Simulation summary

r2SCAN predicts that Ni2In3 on InGaAs2(001) has an interface energy per unit area of 0.83 J/m2.
r2SCAN+rVV10 gives CaMg2As2(0001) covered by CuMnAs(100) a d_min (film–substrate) of 2.52 angstrom and an interfacial dipole of 1.29 eV.